Simulation summary

NaCdSb [Pnma]
functional: HSE
computed direct gap E_g^dir: 0.62 eV
computed SOC-corrected band gap: 0.42 eV
computed minimum direct band gap with spin-orbit coupling: 0.42 eV

Cd₂TeS [I4̄2d]
functional: HSE
computed direct gap E_g^dir: 1.64 eV
computed SOC-corrected band gap: 1.50 eV
computed minimum direct band gap with spin-orbit coupling: 1.50 eV

ZnBeS₂ [R3m]
functional: HSE
computed direct gap E_g^dir: 4.49 eV
computed SOC-corrected band gap: 3.86 eV

perovskite mercury titanate [R3̄c]
functional: HSE
computed direct gap E_g^dir: 2.79 eV
computed SOC-corrected band gap: 2.73 eV
computed minimum direct band gap with spin-orbit coupling: 2.73 eV

BaRh₂(SeO₃)₄ [P2/c]
functional: HSE
computed direct gap E_g^dir: 3.40 eV
computed SOC-corrected band gap: 3.39 eV

AgGa₂O₂(AsO₄) [C2/c]
functional: HSE
computed direct gap E_g^dir: 3.21 eV
computed SOC-corrected band gap: 3.13 eV

LiTl₂InF₆ [Fm3̄m]
functional: HSE
computed direct gap E_g^dir: 5.14 eV
computed SOC-corrected band gap: 4.98 eV
computed minimum direct band gap with spin-orbit coupling: 4.98 eV

SrZnF₆ [P1̄]
functional: HSE
computed direct gap E_g^dir: 2.34 eV

C₁₆H₁₂CoO₆ [P2₁/c]
functional: r²SCAN+rVV10
computed direct gap E_g^dir: 1.40 eV

Mn2InGaO6 [R3]
functional: HSE
computed direct gap E_g^dir: 1.84 eV

NaNiHP₂O₇ [P1̄]
functional: HSE
computed direct gap E_g^dir: 5.92 eV

AgGaSnSe₄ [I4̄]
functional: HSE
computed direct gap E_g^dir: 1.83 eV
computed SOC-corrected band gap: 1.71 eV
computed minimum direct band gap with spin-orbit coupling: 1.71 eV
expt.: AgGaSnSe4 (tetragonal): band gap = 1.7 eV

Fr5AgSb2 [R-3m]
functional: HSE
computed direct gap E_g^dir: 1.37 eV
computed SOC-corrected band gap: 0.82 eV
computed minimum direct band gap with spin-orbit coupling: 1.19 eV

WMoO6 [P21/c]
functional: HSE
computed direct gap E_g^dir: 1.69 eV
computed SOC-corrected band gap: 1.61 eV
computed minimum direct band gap with spin-orbit coupling: 1.63 eV

Y₃NS₃ [P2₁/c]
functional: r²SCAN
computed direct gap E_g^dir: 2.65 eV

K₂NaSbF₆ [P2₁/c]
functional: HSE
computed direct gap E_g^dir: 5.50 eV
computed SOC-corrected band gap: 5.31 eV
computed minimum direct band gap with spin-orbit coupling: 5.37 eV

KCuF₆ [R3̄m]
functional: HSE
computed direct gap E_g^dir: 2.59 eV
computed SOC-corrected band gap: 2.55 eV

LiY2IrO6 [P21/c]
functional: HSE
computed direct gap E_g^dir: 1.55 eV

Sn₄SiTe₆ [Cc]
functional: HSE
computed direct gap E_g^dir: 0.97 eV
computed SOC-corrected band gap: 0.76 eV
computed minimum direct band gap with spin-orbit coupling: 0.76 eV

YGaS3 [Ama2]
functional: HSE
computed direct gap E_g^dir: 2.84 eV
computed SOC-corrected band gap: 2.83 eV

Ca2SnTe3 [P-3m1]
functional: HSE
computed direct gap E_g^dir: 1.76 eV
computed SOC-corrected band gap: 1.56 eV
computed minimum direct band gap with spin-orbit coupling: 1.56 eV

ErInSnCl6 [P312]
functional: HSE
remark: 4f levels left out
computed direct gap E_g^dir: 4.08 eV
computed SOC-corrected band gap: 3.90 eV
computed minimum direct band gap with spin-orbit coupling: 4.02 eV

Ag₂MnSiS₄ [I4̄2m]
functional: HSE
computed direct gap E_g^dir: 2.71 eV

Li3Mg2NpO6 [C2/m]
functional: HSE
computed direct gap E_g^dir: 3.17 eV